formula & case & functional & remark & result \\
\hline
[Ce(H2NSO3)(H2O)8]²⁺(aq) & tricapped trigonal prismatic, doublet, ligand bound by 1 sulfuryl O; ligand, in any protonation state: sulfamate & ωB97M-V/SMD//B3LYP-D4 with no outer waters & - & orbital energy of the HOMO -9.237 eV; LUMO eigenvalue (state may have diffuse character) 0.229 eV; continuum solvation energy -1006.9 kJ/mol; μ about the COM 21.13 D \\
[Cr(C2H3N3)2(H2O)4]3+ cation in aqueous media & octahedral, quartet, ligand bound by 2 ring N, protonated at ring N ×2; ligand, in any protonation state: 1,2,4-triazole & ωB97M-V/SMD//B3LYP-D4 with no outer waters & - & orbital energy of the HOMO -10.930 eV; LUMO eigenvalue (state may have diffuse character) -0.312 eV; continuum solvation energy -1625.7 kJ/mol; μ about the COM 5.73 D \\
[Cd(H3SiO4)2(H2O)4](aq) & octahedral, singlet, ligand bound by 2 O, protonated at O ×6; ligand, in any protonation state: silicate & ωB97M-V/SMD//B3LYP-D4 with no outer waters & - & orbital energy of the HOMO -10.133 eV; LUMO eigenvalue (state may have diffuse character) 0.329 eV; continuum solvation energy -320.3 kJ/mol; dipole moment 26.63 D \\
[Ni(HO2)(H2O)5]²⁺(aq) & octahedral, quartet, ligand bound by 1 O, protonated at O; ligand, in any protonation state: peroxide & ωB97M-V/SMD//B3LYP-D4 with no outer waters & a ligand is largely a radical, so the oxidation state is only formal & orbital energy of the HOMO -11.223 eV; LUMO eigenvalue (state may have diffuse character) -1.468 eV; continuum solvation energy -947.4 kJ/mol; μ about the COM 9.61 D \\
[Ce(O2)(H2O)7]²⁺(aq) & distorted tricapped trigonal prismatic, singlet, ligand bound by 2 O; ligand, in any protonation state: peroxide & ωB97M-V/SMD//B3LYP-D4 with no outer waters & - & orbital energy of the HOMO -9.273 eV; LUMO eigenvalue (state may have diffuse character) -1.181 eV; continuum solvation energy -1035.4 kJ/mol; μ about the COM 20.14 D \\
[Co(C7H3NO4)(H2O)3](aq) & distorted octahedral, quartet, ligand bound by 2 carboxyl O and 1 ring N; ligand, in any protonation state: dipicolinate & ωB97M-V/SMD//B3LYP-D4 with no outer waters & - & orbital energy of the HOMO -9.479 eV; LUMO eigenvalue (state may have diffuse character) 0.285 eV; continuum solvation energy -227.5 kJ/mol; dipole moment 7.79 D \\
aqueous species Cd(SO4)2(H2O)4²⁻ & octahedral, singlet, ligand bound by 2 sulfuryl O; ligand, in any protonation state: sulfate & ωB97M-V/SMD//B3LYP-D4 with no outer waters & - & orbital energy of the HOMO -9.755 eV; LUMO eigenvalue (state may have diffuse character) 0.605 eV; continuum solvation energy -851.9 kJ/mol; μ about the COM 19.91 D \\
[Co(HSO4)(H2O)5]²⁺(aq) & octahedral, singlet, ligand bound by 1 sulfuryl O, protonated at sulfuryl O; ligand, in any protonation state: sulfate & ωB97M-V/SMD//B3LYP-D4 with no outer waters & - & orbital energy of the HOMO -11.660 eV; LUMO eigenvalue (state may have diffuse character) -1.580 eV; continuum solvation energy -1112.0 kJ/mol; μ about the COM 24.73 D \\
[Mn(C2H3O2)(H2O)5]²⁺(aq) & octahedral, quintet, ligand bound by 1 carboxyl O; ligand, in any protonation state: acetate & ωB97M-V/SMD//B3LYP-D4 with no outer waters & - & orbital energy of the HOMO -11.098 eV; LUMO eigenvalue (state may have diffuse character) -2.199 eV; continuum solvation energy -944.7 kJ/mol; μ about the COM 15.90 D \\
aqueous [Ru(SO4)2(OH)(H2O)3]²⁻ & octahedral, doublet, ligand bound by 2 sulfuryl O; ligand, in any protonation state: sulfate & ωB97M-V/SMD//B3LYP-D4 with no outer waters & - & orbital energy of the HOMO -8.850 eV; LUMO eigenvalue (state may have diffuse character) -0.178 eV; continuum solvation energy -803.5 kJ/mol; μ about the COM 15.54 D \\
[ReO3(C3H3O4)(H2O)2](aq) & distorted octahedral, singlet, ligand bound by 1 carboxyl O, protonated at carboxyl O; ligand, in any protonation state: malonate & ωB97M-V/SMD//B3LYP-D4 with no outer waters & - & orbital energy of the HOMO -11.052 eV; LUMO eigenvalue (state may have diffuse character) -0.621 eV; continuum solvation energy -134.5 kJ/mol; dipole moment 11.32 D \\
[B(C2H4NO2)(C2H5NO2)(OH)2](aq) & tetrahedral, singlet, ligand bound by 1 amine N and 1 carboxyl O, protonated at amine N; ligand, in any protonation state: glycinate & ωB97M-V/SMD//B3LYP-D4 with no outer waters & - & orbital energy of the HOMO -10.063 eV; LUMO eigenvalue (state may have diffuse character) 0.749 eV; continuum solvation energy -194.5 kJ/mol; dipole moment 9.21 D \\